Calculated properties

WC in P-6m2, Cl trapped at a vacancy of W by r²SCAN (remark: not checked against measurements; the small cell strains the interstitial, raising its energy) → log10 of the vacancy-to-host-atom ratio at which half of the chlorine is trapped at 100 °C -89.8, log10 of the vacancy-to-host-atom ratio at which half of the chlorine is trapped at 400 °C -50.0, log10 of the vacancy-to-host-atom ratio at which half of the chlorine is trapped at 800 °C -31.4
Ni2Si in Pnma, Cl trapped at a vacancy of Ni, energetically most favorable Ni site by RPBE on rescaled r²SCAN geometries (remark: not checked against measurements; the small cell strains the interstitial, raising its energy; includes the vacancy's move to another kind of site) → log10 of the vacancy-to-host-atom ratio at which half of the chlorine is trapped at 100 °C -27.3, log10 of the vacancy-to-host-atom ratio at which half of the chlorine is trapped at 400 °C -15.5, log10 of the vacancy-to-host-atom ratio at which half of the chlorine is trapped at 800 °C -10.0
IrSi in Pnma, Cl trapped at a vacancy of Ir by PBEsol on rescaled r²SCAN geometries (remark: not checked against measurements; the small cell strains the interstitial, raising its energy) → log10 of the vacancy-to-host-atom ratio at which half of the chlorine is trapped at 100 °C -44.9, log10 of the vacancy-to-host-atom ratio at which half of the chlorine is trapped at 400 °C -24.9, log10 of the vacancy-to-host-atom ratio at which half of the chlorine is trapped at 800 °C -15.6